CaTiO3-based perovskite alloy with 2 Ba on the Ca sublattice and 2 Zr on the Ti sublattice per 8 formula units, quasi-random site occupation (one cell), zero-stress geometry / DFT (LDA) (remark: not checked against measurements; the perovskite cell's tilts and polarity may come from its cation order) / E_form from 0.75 perovskite-type CaTiO3 and 0.25 perovskite-type BaZrO3 202.7 meV per formula unit